Computed values

We ran r2SCAN on MgAl$_{2}$SiN$_{4}$ (I-42m) and found that its modulus of rigidity is 120 GPa and its Young modulus is 301 GPa. We ran r2SCAN+U on Li$_{2}$BaMnV$_{2}$O$_{8}$ (P-3) and found that its modulus of rigidity is 44 GPa and its Young modulus is 112 GPa. When Ga$_{5}$As$_{3}$Te$_{3}$ (Cm) is calculated with r2SCAN+rVV10, the modulus of rigidity is 33 GPa and the Young modulus is 83 GPa. We ran r2SCAN on Ca$_{4}$NiO$_{6}$ (R-3c) and found that its modulus of rigidity is 72 GPa and its Young modulus is 181 GPa. We ran r2SCAN on V$_{3}$Mo (Fm-3m) and found that its modulus of rigidity is 35 GPa and its Young modulus is 99 GPa. When MgZn$_{3}$O$_{4}$ (Pmn2$_{1}$) is calculated with r2SCAN+rVV10, the modulus of rigidity is 42 GPa and the Young modulus is 116 GPa. We ran r2SCAN+D4 on PtIrTe$_{3}$ (R-3m) and found that its modulus of rigidity is 27 GPa and its Young modulus is 71 GPa. When kawazulite (Bi$_{2}$Te$_{2}$Se) is calculated with r2SCAN+D4, the modulus of rigidity is 17 GPa and the Young modulus is 42 GPa. When Mn$_{3}$Ga$_{4}$ (C2/m) is calculated with r2SCAN, the modulus of rigidity is 39 GPa and the Young modulus is 100 GPa. When Sc$_{7}$Sn$_{3}$N$_{2}$ (I4/mmm) is calculated with r2SCAN, the modulus of rigidity is 56 GPa and the Young modulus is 141 GPa. When InSbS (C2/m) is calculated with r2SCAN+rVV10, the modulus of rigidity is 11 GPa and the Young modulus is 28 GPa. We ran r2SCAN on CdZn$_{4}$S$_{5}$ (P3m1) and found that its modulus of rigidity is 30 GPa and its Young modulus is 78 GPa.